[HSE06 on r²SCAN geometries] In2O3 (Ia-3) with H on 2.08% of the O sites (9.5×10²⁰ cm⁻³), periodic array of neutral dopants, at the undoped r2SCAN lattice, no spin-orbit coupling (remark: this method missed its lab check): Burstein–Moss shift ΔE_BM (undoped host, rigid bands, same electron concentration) = 1.213 eV, optical effective mass of the undoped host in the rigid-band approximation at the same electron concentration = 0.375 mₑ, unscreened plasma energy E_p for an equal density of conduction electrons in the frozen band structure of the undoped crystal = 1.87 eV